Within LDA, TaWPd6 (Cmmm) (remark: doubtful: it includes the strain energy of another functional's geometry) is found to have an E_mix (ref. TaPd₃ and WPd₃, both I4/mmm) of -5.672 meV/atom.